MnNi8Zn3N3 (space group Pmmm), pair: Mn Ni
functional: PET-OMATPES, in a cluster expansion on structures that the potential relaxed and DFT didn't
fraction of antisite defects at 1000 K (ML potential cluster expansion): 88.9 %
cluster-expansion ordering energy based on a machine-learned interatomic potential: 1 meV per atom